First-principles data

| Formula | Case | Functional | Remark | E(pre-reaction complex) − E(empty glass) − E(free molecule) [eV] |
|---|---|---|---|---|
| a-SiBCN (8 at.% H, Si28B24N54C8H10 supercell) | reaction B-N + CH3OH → B-OCH3 + H-N of one molecule with one B-N bond, reaction at one typical bond 1.51 Å long, with 2 N and 1 C around the attacked boron and 1 B and 2 Si around the outgoing nitrogen, whose remaining bonds lie 124° and 140° from the reacting bond | r²SCAN+rVV10 | not checked against measurements; the glass is a bond-switching model; this glass's gap and easiest reactions may be those of defects | -0.68 |
| porous methylated silica glass (SiCOH) containing two CH3 groups per three Si (modeled by Si27C18O45H54) | reaction Si-O + CH3OH → Si-OCH3 + H-O of one molecule with one Si-O bond, scissile bond of 1.64 Å chosen to give a low-energy transition structure, attacked Si center bearing 3 O and 1 C, departing O 2-fold coordinated by Si with a bond angle of 128° | rev-vdW-DF2 on r²SCAN+rVV10 geometries | not checked against measurements; the glass is a bond-switching model | -0.38 |